With r2SCAN+rVV10, we obtain for the Cu$_{2}$InSb(11-20) surface in P-6m2, #187 (6.3 Å thick) a work function of 4.71 eV. Calculations on the (001) surface of AuAg3 in C2/m (14.7 Å film) with GGA-PBE yield a density of electronic states g(E) within roughly 0.2 eV on either side of the Fermi level of 0.264 states/eV per atom. With PBE0@PBE, we obtain for a (110) film of BP (about 11 Å thick, with As for the outermost P) an EA of 4.21 eV. Calculations on the (010) surface of GeSi2N4 in P21/m (4.4 Å film) with HSE06@PBE yield an EA of 4.78 eV.